First-principles data

NbCoB3 [Cmcm] | r2SCAN | density: 7.07 g/cm³ | energy above competing phases: 9 meV/atom | cohesive energy: 6.51 eV/atom | states at Fermi level: 0.26 per eV per atom
aluminium arsenide | LDA | density: 3.80 g/cm³ | energy above competing phases: -472 meV/atom [expt.: density = 3.76 g/cm³ (zincblende, calculated from lattice parameter)]
ordered Ga0.75Al0.25N [Pm] | r2SCAN | density: 5.45 g/cm³ | energy above competing phases: 4 meV/atom | cohesive energy: 4.80 eV/atom
C6O3N6 [P63/m] | r2SCAN+rVV10 | density: 1.77 g/cm³ | energy above competing phases: 238 meV/atom | cohesive energy: 5.77 eV/atom
FeB31N32 [Imm2] | vdW-DF3-opt2 | density: 2.42 g/cm³ | energy above competing phases: 94 meV/atom
ScYO2 [R-3m] | r2SCAN | density: 4.12 g/cm³ | energy above competing phases: 67 meV/atom | cohesive energy: 6.61 eV/atom
Sn6CuNd2 [Cmmm] | r2SCAN | density: 7.58 g/cm³ | energy above competing phases: 12 meV/atom | states at Fermi level: 0.26 per eV per atom
Zn4Cd11CaSe16 [I-42m] | r2SCAN+rVV10 | density: 5.36 g/cm³ | energy above competing phases: 38 meV/atom | cohesive energy: 2.90 eV/atom
Sn2Ga2O7 [P21/c] | r2SCAN+rVV10 | density: 5.49 g/cm³ | energy above competing phases: 259 meV/atom | cohesive energy: 4.73 eV/atom
SnPr3 [Pm-3m] | r2SCAN | density: 7.23 g/cm³ | energy above competing phases: 26 meV/atom | states at Fermi level: 1.24 per eV per atom
copper [Pm-3m], non-spin-polarized | r2SCAN | density: 9.04 g/cm³ | cohesive energy: 3.86 eV/atom | states at Fermi level: 0.291 per eV per atom [expt.: Cu (Fm-3m): cohesive energy = 339 kJ/mol (heat of atomization); Cu (phase not stated): density = 8.96 g/cm³ (cubic)]
SnK2Se3 [Cmce] | r2SCAN+rVV10 | density: 4.09 g/cm³ | energy above competing phases: -9 meV/atom | cohesive energy: 3.29 eV/atom [expt.: SnK2Se3 (triclinic, P-1): density = 3.53 g/cm³ (single crystal, calculated from X-ray cell)]
Ir2Ac4Cl [R-3m] | r2SCAN+D4 | density: 9.26 g/cm³ | energy above competing phases: 13 meV/atom | states at Fermi level: 0.55 per eV per atom
LaY15Pt16P16 [Fmm2] | r2SCAN | density: 9.18 g/cm³ | energy above competing phases: 5 meV/atom | cohesive energy: 5.91 eV/atom | states at Fermi level: 0.39 per eV per atom
PtGa8Ge3Br32 [C2/m] | rev-vdW-DF2 | density: 4.17 g/cm³
CaGeP2O8 [C2/c] | r2SCAN | density: 3.63 g/cm³ | energy above competing phases: -6 meV/atom | cohesive energy: 5.48 eV/atom